Crystal, Symmetry, Method, Remark, Result
Cs2Ra2SnTe, #11, DFT (r2SCAN), -, magnetic moment 0.00 μB/atom
CaPt2O4, #131, DFT (r2SCAN), the magnetic order is undecided, largest atomic magnetic moment 0.10 μB; Js 0.07 T; spin polarization ratio at the Fermi energy (absolute value) 26 %; energy gain of the FM state over the most stable alternative spin configuration 0.0 meV per magnetic atom